First-principles data

At the r2SCAN with half a core hole level, an O atom (neighbours Zn at 2.05 Å (which has 4 O), In at 2.08 Å (4 O), In at 2.10 Å (6 O), In at 2.17 Å (5 O); 2.25 Å from the defect) at an O vacancy (charge +2; the missing O was bonded to 1 In and 3 Zn; nearest metals Zn at 1.9 Å, Zn at 2.4 Å, Zn at 2.4 Å, In at 2.6 Å and Zn at 3.1 Å) in amorphous phase of In-Ga-Zn-O with 2:1:2 cation stoichiometry (remark: such values missed their lab check; a learned potential made the glass) shows an O K-edge absorption onset shift relative to the same atom without the defect of 0.33 eV and a shift of the intensity-weighted mean energy of the O K-edge absorption vs. the same atom with the defect absent of -0.09 eV.
According to r2SCAN with a full core hole, an O atom (neighbours Ga at 1.90 Å (which has 4 O), Ga at 1.94 Å (4 O), Ga at 2.03 Å (6 O), In at 2.38 Å (6 O); 3.9 Å from the defect) at an O vacancy (charge +2; the missing O was bonded to 3 Ga; nearest metals Ga at 2.2 Å, Ga at 2.2 Å, Ga at 2.8 Å, Ga at 2.9 Å and Ga at 3.5 Å) in amorphous indium gallium oxide with an atomic In:Ga ratio of 1:1 (remark: such values missed their lab check; a learned potential made the glass) has an O K-edge absorption onset shift relative to the same atom without the defect of 0.35 eV and a shift of the intensity-weighted mean energy of the O K-edge absorption vs. the same atom with the defect absent of -0.26 eV.